First-principles data

[r2SCAN+rVV10] TiV3(1 0 0) slab in P4/nmm, 8.9 Å film: surface energy σ = 2.57 J m⁻²
[r2SCAN] V10Mo(0 0 1) slab in C2/m, 5.6 Å film: surface energy σ = 3.16 J m⁻²
[r2SCAN+SOC] Au2GaSn2(0 1 0) slab in Cmc21, 19.4 Å film (remark: doubtful: it includes the strain energy of another functional's geometry): surface energy σ = 0.66 J m⁻²
[r2SCAN+rVV10] Y2Ni3(1 1 0) slab in Cmce, 8.8 Å film: surface energy σ = 1.81 J m⁻²